DFT results

Q: What does PBE0 give for CdSc4P4S (R3m)?
A: The volume is 25.8 Å³ per atom.

Q: What does r2SCAN give for Cr3Mo2WB6 (C2)?
A: The volume is 9.3 Å³ per atom.